compound & symmetry & method & volume [Å³/atom] \\
\hline
monoclinic SnCdLiNaS$_{4}$ & Pc & HSE06+D3 & 23.6 \\
ZrVIr & Amm2 & DFT-r2SCAN & 16.6 \\